First-principles data

formula & symmetry & case & method & remark & maximum zone-center phonon frequency (no LO-TO splitting) [cm-1] & expt. \\
\hline
rutile SnO2 & P42/mnm & at 4 GPa & DFT (PBEsol) & without LO-TO splitting & 758 & SnO2 (rutile, P42/mnm) at ambient pressure: highest zone-centre phonon = 776 cm⁻¹ (single crystal, B2g, Raman) \\